[B2GP-PLYP-D3(BJ)//ωB97X-D3(BJ)] the gas-phase dissociative ionization e⁻ + NBr2 → NBr + Br⁺ + 2 e⁻ (remark: not checked against measurements): minimum energy thermochemically required for the reaction at 0 K = 13.18 eV
[CCSD(T)//ωB97X-D3(BJ)] gas-phase ion-pair formation e⁻ + InMeCl → InMe⁺ + Cl⁻ + e⁻ (remark: not checked against measurements): minimum energy thermochemically required for the reaction at 0 K = 6.57 eV
[PBE0-D3(BJ)//ωB97X-D3(BJ)] the gas-phase dissociative ionization e⁻ + TaHF2 → TaHF⁺ + F + 2 e⁻ (remark: not checked against measurements; a ground state's spin is unsure): minimum energy thermochemically required for the reaction at 0 K = 14.39 eV
[CCSD(T)//ωB97X-D3(BJ)] the gas-phase dissociative ionization e⁻ + BF2(OH) → BF(OH)⁺ + F + 2 e⁻ (remark: not checked against measurements): minimum energy thermochemically required for the reaction at 0 K = 14.89 eV